Sn<sub>2</sub>SiGe<sub>2</sub> in C2/m, (100)-oriented surface, 9.4 Å thick
functional: DFT (r2SCAN)
vacuum work function: 4.26 eV

Sc<sub>4</sub>AsTe<sub>4</sub> in C2/m, (010)-oriented surface, 6.0 Å thick
functional: DFT-PBEsol
vacuum work function: 4.17 eV

ZrNb<sub>2</sub>Mo<sub>2</sub>, (001) slab, thickness ≈ 9 Å, indices referred to the ordered cell
functional: v2-sregTM
vacuum work function: 4.55 eV

ScTiIrNi in F-43m, (110)-oriented surface, 10.9 Å thick
functional: hybrid DFT (HSE06)
vacuum work function: 3.85 eV